Computed values

formula	space group	case	theory	remark	result	experimental value
(010) bismuth trisulfide surface	Pnma	atoms: as cut	HSE06, as a correction to r2SCAN+rVV10	-	ionisation potential at the HSE06 level 5.71 eV; electron affinity (EA) from the HSE06 hybrid functional 3.84 eV	-
SrFeTeO6	C2	(001) surface	HSE06, as a correction to r2SCAN+rVV10	about 2.2 eV more on a face of like energy; a learned potential puts a cut that couldn't be used 0.18 J/m² lower	ionisation potential at the HSE06 level 4.76 eV; hybrid-functional (HSE06) electron affinity at the most stable facet 2.71 eV	-
(102) NdZnSbO surface	P4/nmm	-	HSE06, as a correction to r2SCAN+rVV10	4f levels left out	ionisation potential at the HSE06 level 3.95 eV; hybrid-functional (HSE06) electron affinity at the most stable facet 3.11 eV	-
(110) KAlTe2 surface	I4/mcm	-	HSE06, as a correction to r2SCAN	-	ionisation potential at the HSE06 level 3.75 eV; electron affinity (EA) from the HSE06 hybrid functional 1.24 eV	-
Sr2CuTeO6	I4/m	(112) surface	HSE06, as a correction to r2SCAN+rVV10	a learned potential puts a cut that couldn't be used 0.10 J/m² lower	ionisation potential at the HSE06 level 7.54 eV; electron affinity (EA) from the HSE06 hybrid functional 4.42 eV	-
(110) CaSmAlO4 surface	I4mm	-	HSE06, as a correction to r2SCAN+rVV10	4f levels left out	ionisation potential at the HSE06 level 7.21 eV; hybrid-functional (HSE06) electron affinity at the most stable facet 2.39 eV	-
(100) Bi3SbO7 surface	P-1	against: water	HSE06, as a correction to r2SCAN+rVV10	from the mean of two faces 1.4 eV apart	ionisation potential at the HSE06 level 6.00 eV; electron affinity (EA) from the HSE06 hybrid functional 2.42 eV	-
(110) pyroxene SrMnGe2O6 surface	-	-	HSE06, as a correction to r2SCAN+U+rVV10	-	ionisation potential at the HSE06 level 6.19 eV; hybrid-functional (HSE06) electron affinity at the most stable facet 3.27 eV	-
(130) KTb2CuS4 surface	Cmcm	-	HSE06, as a correction to r2SCAN+rVV10	4f levels left out	ionisation potential at the HSE06 level 4.91 eV; hybrid-functional (HSE06) electron affinity at the most stable facet 3.06 eV	-
(11-20) HgGa4As4Se surface	R3m	-	HSE06, as a correction to r2SCAN+rVV10	-	ionisation potential at the HSE06 level 5.32 eV; hybrid-functional (HSE06) electron affinity at the most stable facet 4.18 eV	-
Ag2ZnGeTe3S	Cm	(130) surface, against: water	HSE06, as a correction to r2SCAN+rVV10	-	ionisation potential at the HSE06 level 4.97 eV; electron affinity (EA) from the HSE06 hybrid functional 4.37 eV	-
CuAlTeS	I212121	(110) surface	HSE06, as a correction to r2SCAN+rVV10	-	ionisation potential at the HSE06 level 5.77 eV; electron affinity (EA) from the HSE06 hybrid functional 4.00 eV	-
(110) Ag3InGa2Te6 surface	I-4	-	HSE06, as a correction to r2SCAN+rVV10	-	ionisation potential at the HSE06 level 5.38 eV; hybrid-functional (HSE06) electron affinity at the most stable facet 4.08 eV	-
(001) stannite Cu2CdSiTe4 surface	-	-	HSE06, as a correction to r2SCAN+rVV10	-	ionisation potential at the HSE06 level 4.94 eV; electron affinity (EA) from the HSE06 hybrid functional 3.65 eV	-
(11-20) tristrontium aluminate surface	R-3m	-	HSE06, as a correction to r2SCAN+rVV10	a learned potential puts a cut that couldn't be used 1.03 J/m² lower; the crystal distorts in a learned potential	ionisation potential at the HSE06 level 4.79 eV; hybrid-functional (HSE06) electron affinity at the most stable facet -0.15 eV	-
(11-1) Cd2AsCl2 surface	P21/c	-	HSE06, as a correction to r2SCAN+rVV10	about 0.6 eV less on a face of like energy	ionisation potential at the HSE06 level 5.80 eV; electron affinity (EA) from the HSE06 hybrid functional 3.89 eV	-
(010) Rb2TiP2 surface	Ibam	-	HSE06, as a correction to r2SCAN+rVV10	-	ionisation potential at the HSE06 level 2.33 eV; electron affinity (EA) from the HSE06 hybrid functional 1.26 eV	-
(110) chalcopyrite CdSnSb2 surface	-	-	HSE06, as a correction to r2SCAN+rVV10	-	ionisation potential at the HSE06 level 4.73 eV; hybrid-functional (HSE06) electron affinity at the most stable facet 4.32 eV	-
(0001) rhombohedral dibismuth tritelluride surface	-	-	HSE06, as a correction to r2SCAN	-	ionisation potential at the HSE06 level 5.53 eV; electron affinity (EA) from the HSE06 hybrid functional 4.49 eV	Bi2Te3 (R-3m): ionisation energy 5.3 eV (photoemission threshold), electron affinity 5.2 eV
Ba3Ga4O9	P-1	(100) surface	HSE06, as a correction to r2SCAN+rVV10	-	ionisation potential at the HSE06 level 5.75 eV; hybrid-functional (HSE06) electron affinity at the most stable facet 0.99 eV	-
(023) pseudobrookite cobalt dititanate surface	-	-	HSE06, as a correction to r2SCAN+rVV10	about 0.4 eV less on a face of like energy	ionisation potential at the HSE06 level 6.88 eV; hybrid-functional (HSE06) electron affinity at the most stable facet 3.80 eV	-
(010) dilithium metasilicate surface	Cmc21	-	HSE06, as a correction to r2SCAN+rVV10	-	ionisation potential at the HSE06 level 7.70 eV; electron affinity (EA) from the HSE06 hybrid functional 0.47 eV	-
(010) M-yttrium orthoniobate surface	-	-	HSE06, as a correction to r2SCAN+rVV10	-	ionisation potential at the HSE06 level 8.44 eV; hybrid-functional (HSE06) electron affinity at the most stable facet 3.22 eV	-
CuPt-ordered GaAlAs2	R3m	(11-20) surface	HSE06, as a correction to r2SCAN+rVV10	-	ionisation potential at the HSE06 level 5.53 eV; hybrid-functional (HSE06) electron affinity at the most stable facet 3.60 eV	-
(001) Ba3Sc2O6 surface	I4/mmm	-	HSE06, as a correction to r2SCAN+rVV10	-	ionisation potential at the HSE06 level 4.80 eV; electron affinity (EA) from the HSE06 hybrid functional 1.35 eV	-
(001) Ba2HfS4 surface	I4/mmm	-	HSE06, as a correction to r2SCAN+rVV10	-	ionisation potential at the HSE06 level 4.92 eV; hybrid-functional (HSE06) electron affinity at the most stable facet 3.29 eV	-
(100) CsCrV2O7 surface	P2/c	-	HSE06, as a correction to r2SCAN+rVV10	-	ionisation potential at the HSE06 level 4.53 eV; hybrid-functional (HSE06) electron affinity at the most stable facet 1.45 eV	-
(110) zinc blende gallium monoarsenide surface	-	-	HSE06, as a correction to r2SCAN+rVV10	-	ionisation potential at the HSE06 level 5.31 eV; electron affinity (EA) from the HSE06 hybrid functional 4.13 eV	ionisation energy 5.47 eV (single crystal, (110) face, cleaved surface, photoelectric yield spectra), electron affinity 4.07 eV (single crystal, (110) face, photoelectric threshold minus gap)
(001) SmMoO4Cl surface	C2/m	-	HSE06, as a correction to r2SCAN+rVV10	4f levels left out	ionisation potential at the HSE06 level 8.80 eV; electron affinity (EA) from the HSE06 hybrid functional 4.89 eV	-
(001) FeSb3O7 surface	P21	-	HSE06, as a correction to r2SCAN+rVV10	a learned potential puts a cut that couldn't be used 0.06 J/m² lower	ionisation potential at the HSE06 level 5.33 eV; hybrid-functional (HSE06) electron affinity at the most stable facet 2.77 eV	-
(0001) calcium zirconium phosphate surface	R-3	-	HSE06, as a correction to r2SCAN+rVV10	-	ionisation potential at the HSE06 level 8.60 eV; hybrid-functional (HSE06) electron affinity at the most stable facet 2.26 eV	-
(1110) CdBe4Te5 surface	I-4m2	-	HSE06, as a correction to r2SCAN+rVV10	-	ionisation potential at the HSE06 level 5.32 eV; hybrid-functional (HSE06) electron affinity at the most stable facet 2.99 eV	-